r²SCAN+SOC run on tetragonal Sr2CaAu2 (P4/mbm), cadmium atom occupying a calcium lattice site (CdCa), 1 in 6 finished: density of states within about 0.4 eV of the Fermi level = 0.584 states/eV per atom
WC run on tetragonal Nb2Fe (I4/mcm) finished: density of states within about 0.4 eV of the Fermi level = 1.179 states/eV per atom
r²SCAN+rVV10 run on hexagonal La2Ni2GeAs (P-6m2), indium atom occupying a germanium lattice site (InGe), 1 in 4 finished: density of states within about 0.4 eV of the Fermi level = 0.685 states/eV per atom
HSE06 run on hexagonal CaInGe (P6_3/mmc), tantalum atom occupying a calcium lattice site (TaCa) (next to 6 Ge), 25% Ta finished: density of states within about 0.4 eV of the Fermi level = 0.412 states/eV per atom
PBEsol run on Sr3RhN3 (P63/m), Co substituting for Rh, 1 in 4 finished: density of states within about 0.4 eV of the Fermi level = 0.623 states/eV per atom, spin polarisation near the Fermi level = -8.20 %, net spin moment of the cell = 2.33 μB, largest spin moment on one atom = 0.899 μB
r²SCAN+SOC run on triclinic CaAu10Ag2 (P-1), zinc atom occupying a silver lattice site (ZnAg), 1 in 4 finished: density of states within about 0.4 eV of the Fermi level = 0.269 states/eV per atom
PBEsol run on trigonal Ca2LaSe3 (P-3m1), neutral boron interstitial (B_i), 24-atom cell finished: density of states within about 0.4 eV of the Fermi level = 0.225 states/eV per atom
vdW-DF3-opt2 run on Hf5Si3 (P-31m) finished: density of states within about 0.4 eV of the Fermi level = 0.490 states/eV per atom
PBEsol run on orthorhombic ZrNiSi2 (Cmcm), aluminum atom occupying a nickel lattice site (AlNi), 1 in 8 (remark: doubtful: it relaxed to a cell whose proportions differ from the given one's by over 8%) finished: density of states within about 0.4 eV of the Fermi level = 0.323 states/eV per atom
HSE06 run on Th2Al2C3 (Pnnm), Zr substituting for Th, 1 in 8 finished: density of states within about 0.4 eV of the Fermi level = 0.075 states/eV per atom
HSE12s run on orthorhombic MnB (Cmcm), rhodium atom occupying a manganese lattice site (RhMn), 1 in 12 (remark: doubtful: it relaxed to a cell whose proportions differ from the given one's by over 8%) finished: density of states within about 0.4 eV of the Fermi level = 0.188 states/eV per atom, spin polarisation near the Fermi level = -3.14 %, net spin moment of the cell = 44.26 μB, largest spin moment on one atom = 4.177 μB
PBEsol run on rocksalt TiC finished: density of states within about 0.4 eV of the Fermi level = 0.149 states/eV per atom
AM05 run on rhombohedral Mg4AuZn3 (R-3m), palladium atom occupying a gold lattice site (PdAu), 1 in 4 finished: density of states within about 0.4 eV of the Fermi level = 0.302 states/eV per atom
PBEsol run on trigonal ordered Sr0.25Ca0.75Cu (P3m1), tantalum atom occupying a calcium lattice site (TaCa) (site 3 of 3), 1 in 12 finished: density of states within about 0.4 eV of the Fermi level = 0.692 states/eV per atom
r2SCAN run on Ti2Rh (I4/mmm), Mn substituting for Ti, 1 in 18 finished: density of states within about 0.4 eV of the Fermi level = 0.600 states/eV per atom, spin polarisation near the Fermi level = 11.38 %, largest spin moment on one atom = 3.738 μB
r²SCAN+SOC run on trigonal MgZrPd (P31m), neutral missing palladium atom (VPd) (6-fold site), 27-atom cell finished: density of states within about 0.4 eV of the Fermi level = 0.789 states/eV per atom
HISS run on Y8C3NS4 (R-3m), Te substituting for S (site 2 of 2), 1 in 8 finished: density of states within about 0.4 eV of the Fermi level = 0.128 states/eV per atom
mBEEF run on SrAgAl6 (P4/mmm), Zn substituting for Ag, 1 in 4 finished: density of states within about 0.4 eV of the Fermi level = 0.252 states/eV per atom
PBEsol run on AlB2-type ScB2 (P6/mmm), V substituting for Sc, 1 in 8 finished: density of states within about 0.4 eV of the Fermi level = 0.260 states/eV per atom
AM05 run on Ni3Sn-type Ti3In, gallium atom occupying an indium lattice site (GaIn), 1 in 6 finished: density of states within about 0.4 eV of the Fermi level = 1.266 states/eV per atom
LDA run on hexagonal ordered Ba0.5Sr0.5Rh3Zn2 (P6/mmm) finished: density of states within about 0.4 eV of the Fermi level = 1.119 states/eV per atom
r²SCAN+SOC run on rhombohedral ordered Hf0.375Zr0.625N (R-3m) finished: density of states within about 0.4 eV of the Fermi level = 0.299 states/eV per atom
vdW-DF-cx run on Sr2Pt3AuSi4 (P-4m2), Ga substituting for Au, 1 in 4 finished: density of states within about 0.4 eV of the Fermi level = 0.405 states/eV per atom
optPBE-vdW run on trigonal HfTaGaC (P-3m1), indium atom occupying a gallium lattice site (InGa), 1 in 8 finished: density of states within about 0.4 eV of the Fermi level = 0.323 states/eV per atom
HSE06+D3(BJ) run on Hf4TaSSe9 (P1), neutral Se vacancy (site 2 of 9), 30-atom cell finished: density of states within about 0.4 eV of the Fermi level = 0.235 states/eV per atom
PBEsol run on tetragonal TiFe3Al2 (P4/mmm), neutral carbon interstitial (C_i), 24-atom cell finished: density of states within about 0.4 eV of the Fermi level = 0.830 states/eV per atom, spin polarisation near the Fermi level = -29.21 %, net spin moment of the cell = 3.295 μB, largest spin moment on one atom = 1.021 μB
r²SCAN+D3(BJ) run on rhombohedral CuS2 (R-3m) finished: density of states within about 0.4 eV of the Fermi level = 0.381 states/eV per atom
LDA run on cubic Sr6Mg2N (Fm-3m) finished: density of states within about 0.4 eV of the Fermi level = 0.975 states/eV per atom
LDA run on Ta4AlC3 MAX phase, tungsten atom occupying a tantalum lattice site (WTa) (3-fold site), 12.5% W finished: density of states within about 0.4 eV of the Fermi level = 0.341 states/eV per atom
rVV10+SOC run on tetragonal Mg2RhAu (P4/mmm), copper atom occupying a gold lattice site (CuAu), 1 in 8 finished: density of states within about 0.4 eV of the Fermi level = 0.320 states/eV per atom
HSE06 run on NiSeS, nitrogen atom occupying a sulfur lattice site (NS) in a sheet, 25% N (remark: doubtful: this method may have relaxed the cell to another structure than the given one) finished: density of states within about 0.4 eV of the Fermi level = 0.320 states/eV per atom
r2SCAN run on monoclinic ScCu5Ga7 (C2), neutral carbon interstitial (C_i), 26-atom cell finished: density of states within about 0.4 eV of the Fermi level = 0.252 states/eV per atom